First-principles data

In5AlN3As3 (No. 156)
functional: PET-OMAD-S (machine-learned potential)
bulk modulus B0: 79 GPa

Lu2CoCuO6 (No. 148)
functional: DFT-PBEsol
largest single-site spin moment (m_max): 0.729 μ_B

FePd5 (No. 65)
functional: PET-OMat-S (machine-learned potential)
wavenumber of the lowest-lying optical phonon at the Brillouin zone centre (negative if imaginary): 117.4 1/cm

C2H6Cl5SeTa (No. 36)
functional: HSE06+D3
a-axis length: 8.177 Å
b: 12.14 Å
c-axis lattice parameter: 10.95 Å
crystal density: 2.855 g cm⁻³
mean nearest-neighbor separation: 1.633 Å
shortest H–neighbor distance in the first coordination shell: 1.086 Å

Ti3VS3Se5 (P3m1), -1.5% uniaxial strain along [1-100]
functional: BEEF-vdW
DOS near EF (about ±0.4 eV): 0.466 states/eV per atom
spin polarization near EF: -10.23 %
largest single-site spin moment (m_max): 0.866 μ_B

Ca8Hg6AlCd (Cmmm)
functional: SevenNet-l3i5 (machine-learned potential)
bulk modulus B0: 36 GPa

Zr3P (I-4)
functional: PET-OMat-S (machine-learned potential)
cell volume per atom: 19.8 Å³ per atom

SrCaO2 (R-3m)
functional: TASK
directional harmonic mean hole mass ⟨1/mh*⟩⁻¹: 1.190 m₀